[r2SCAN] C54 TiSi2 [Fddd]: worst-axis resistivity scaling figure of merit ρ0 × λ = 13.8 ×10⁻¹⁶ Ω m²
[r2SCAN] BaCaPtGa [Amm2]: worst-axis resistivity scaling figure of merit ρ0 × λ = 45.0 ×10⁻¹⁶ Ω m²
[r2SCAN] Y4Pd3Ga [Pmm2]: worst-axis resistivity scaling figure of merit ρ0 × λ = 46.9 ×10⁻¹⁶ Ω m²
[r2SCAN] ZnGaAl2 [P4/mmm]: worst-axis resistivity scaling figure of merit ρ0 × λ = 6.22 ×10⁻¹⁶ Ω m²
[r2SCAN] FeCuZn [Pbcm]: worst-axis resistivity scaling figure of merit ρ0 × λ = 39.8 ×10⁻¹⁶ Ω m²
[r2SCAN] Hf2Ni2Cu3 [C2/m]: worst-axis resistivity scaling figure of merit ρ0 × λ = 15.9 ×10⁻¹⁶ Ω m²
[r2SCAN] Ti7S12 [P-1]: worst-axis resistivity scaling figure of merit ρ0 × λ = 267 ×10⁻¹⁶ Ω m²
[r2SCAN] Ca6Ag5In [Cmmm]: worst-axis resistivity scaling figure of merit ρ0 × λ = 17.1 ×10⁻¹⁶ Ω m²
[r2SCAN] TbRhSi3 [I4mm]: worst-axis resistivity scaling figure of merit ρ0 × λ = 19.4 ×10⁻¹⁶ Ω m²
[r2SCAN] Mg5Rh2Pd [Pbam]: worst-axis resistivity scaling figure of merit ρ0 × λ = 19.1 ×10⁻¹⁶ Ω m²
[r2SCAN] NiRhBi2 [P-3m1]: worst-axis resistivity scaling figure of merit ρ0 × λ = 14.4 ×10⁻¹⁶ Ω m²
[r2SCAN] Y2Co2IrB6 [Cmmm]: worst-axis resistivity scaling figure of merit ρ0 × λ = 29.8 ×10⁻¹⁶ Ω m²
[r2SCAN] FePt3Al [C2/c]: worst-axis resistivity scaling figure of merit ρ0 × λ = 18.8 ×10⁻¹⁶ Ω m², current spin polarization = 60 %
[r2SCAN] Sc4Mg5Hf [P4/mmm]: worst-axis resistivity scaling figure of merit ρ0 × λ = 25.9 ×10⁻¹⁶ Ω m²
[r2SCAN] FeNiB2 [Amm2]: worst-axis resistivity scaling figure of merit ρ0 × λ = 24.7 ×10⁻¹⁶ Ω m²
[r2SCAN] Ba3Lu2OsO9 [P-3m1]: worst-axis resistivity scaling figure of merit ρ0 × λ = 122 ×10⁻¹⁶ Ω m², current spin polarization = 100 %
[r2SCAN] Zr4Ru3Ir [Pmmm]: worst-axis resistivity scaling figure of merit ρ0 × λ = 17.8 ×10⁻¹⁶ Ω m²
[r2SCAN] Hf5Fe3 [P4/mmm]: worst-axis resistivity scaling figure of merit ρ0 × λ = 29.3 ×10⁻¹⁶ Ω m², current spin polarization = 62 %
[r2SCAN] Fe2Pd6Ge [Fmmm]: worst-axis resistivity scaling figure of merit ρ0 × λ = 15.8 ×10⁻¹⁶ Ω m², current spin polarization = 54 %
[r2SCAN] YCoGa5 [P4/mmm]: worst-axis resistivity scaling figure of merit ρ0 × λ = 27.6 ×10⁻¹⁶ Ω m²
[r2SCAN] CoNi12Rh3 [P4/mmm]: worst-axis resistivity scaling figure of merit ρ0 × λ = 8.28 ×10⁻¹⁶ Ω m², current spin polarization = 26 %
[r2SCAN] Co4SbAs3 [Pm]: worst-axis resistivity scaling figure of merit ρ0 × λ = 22.6 ×10⁻¹⁶ Ω m², current spin polarization = 1 %
[r2SCAN] TiCuGaSi [P4/nmm]: worst-axis resistivity scaling figure of merit ρ0 × λ = 13.7 ×10⁻¹⁶ Ω m²
[r2SCAN] CoNi [C2/m]: worst-axis resistivity scaling figure of merit ρ0 × λ = 7.63 ×10⁻¹⁶ Ω m², current spin polarization = 51 %